First-principles data

[WC] Cu4Al (R-3m), (10-11) surface, 9.2 Å film (remark: doubtful): D(EF) = 0.361 states/eV per atom
[PBEsol] Hf2ZrVTiN5 (Imm2, orthorhombic): density ρ = 9.658 g cm⁻³, mean distance to the closest neighbouring atom = 2.153 Å, cell length a = 3.107 Å, b-axis length = 4.420 Å, unit-cell parameter c = 15.45 Å, mean separation ⟨d⟩ between zirconium and its 6 closest neighbors = 2.233 Å
[PBE] TaVRu2 (P4/mmm, tetragonal), (110) facet, t_film = 4.1 Å: N(E) within ~0.2 eV of EF = 1.260 states/eV per atom
[PBEsol] MgCd2Zn3O6 (R3, rhombohedral): reciprocal of the direction-averaged inverse hole effective mass = 0.407 m_0, G_VRH = 30.37 GPa, E_VRH = 83.97 GPa, highest Gamma-point phonon wavenumber of the calculated cell = 561.0 cm⁻¹, ΔE_mix vs. P3m1 MgZnO2 and P3m1 CdZnO2 = -3.092 meV atom⁻¹, νH = 0.383
[PET-OMat-S (machine-learned potential)] BiSi3 (Im-3m, cubic): V/N = 21.2 Å3/atom
[WC] FeCo2Ni (I-4m2), (100) surface, 5.2 Å film: magnetization M = 1.72 Bohr magnetons per atom
[PBEsol] Hf2ZrTiS8, neutral S vacancy (next to 1 Hf and 2 Ti) in a sheet, 36-atom cell, from the pure elements: formation energy = 1.95 eV
[vdW-DF-C09] TiWO5 (Pmn2_1, orthorhombic), (100) facet, t_film = 9.5 Å (remark: doubtful: it includes the strain energy of another functional's geometry): surface formation energy = 1.04 J m-2
[LDA] Mg3Sn (P6_3/mmc, hexagonal) (remark: doubtful: it includes the strain energy of another functional's geometry): E_f = -0.15 eV/atom
[rev-vdW-DF2] CdCl2 (C2/m, monoclinic), Ga-on-Cd substitution (Ga_Cd), sublattice concentration 1/12: cell length a = 6.667 Å, b-axis length = 3.850 Å, unit-cell parameter c = 6.217 Å, mean distance between the dopant and its 6 nearest neighbours = 2.635 Å, volume change per atom = -0.211 %
[LAK] TiRu2IrO8 (Cmm2, orthorhombic), neutral Ru monovacancy (V_Ru) (site 1 of 2), 24-atom host supercell, chemical potentials taken from the elemental phases (remark: doubtful: it includes the strain energy of another functional's geometry): formation energy = 5.05 eV
[PBE] ordered In0.5Ga0.5As (P3m1, trigonal), neutral antisite As on the Ga sublattice (As_Ga), calculated in a cell of 36 atoms: average outward movement of the atoms coordinating the defect site = 0.103 Å, displacement d_max of the most displaced host atom = 0.141 Å